First-principles data

formula & space group & case & method & E_vac − E_VBM [eV] \\
\hline
tetragonal lanthanum orthovanadate (110) & I41/amd & 10.5 Å thick layer & r2SCAN & 7.42 \\